* *CH3C(CH)CHC(CH2)CH2 + *O → *CH3C(C)CHC(CH2)CH2 + *OH on Ru(10-15): harmonic transition-state theory on RPBE//rev-vdW-DF2 log10 of the forward rate constant in s⁻¹ at 200 °C, per site at unit coverages 0.2, log10 of the forward rate constant in s⁻¹ at 300 °C, per site at unit coverages 2.4, log10 of the forward rate constant in s⁻¹ at 400 °C, per site at unit coverages 4.0, log10 of the reverse reaction rate per site in s⁻¹ at unit coverages and 300 °C 0.7
* reaction MoO2(acac)2* → MoO2(CH3C(O)CHC(CH2)O)(acac)* + H* on Mo(321), acac: acetylacetonate: harmonic transition-state theory on rev-vdW-DF2 (remark: this method missed its lab check on barriers) 200 °C forward rate constant, log10(k/s⁻¹) 12.2, 300 °C forward rate constant, log10(k/s⁻¹) 12.3, 400 °C forward rate constant, log10(k/s⁻¹) 12.4, log10 of the reverse reaction rate per site in s⁻¹ at unit coverages and 300 °C -3.7, base-10 logarithm of the reactive sticking coefficient at 300 °C 0.0